Task: estimate the DFT (r2SCAN) result for Fe2O3 [R-3].
Answer: maximum local magnetic moment 3.88 μB, saturation magnetic polarisation Js 1.11 T and ferromagnetic stabilization energy relative to the lowest competing magnetic order -248.4 meV per magnetic atom
Experiment gives Fe2O3 (cubic spinel, Fd-3m) a saturation magnetisation of 0.503 T (approximate, acicular particles). Experiment gives Fe2O3 (α, R-3c) an ordered moment of 4.9 μB (for Fe).

Task: estimate the r²SCAN+U result for monoclinic Mg₄Mn₅As₆O₂₄ [C2].
Answer: maximum local magnetic moment 4.24 μB, saturation magnetic polarisation Js 0.00 T and ferromagnetic stabilization energy relative to the lowest competing magnetic order -7 meV per magnetic atom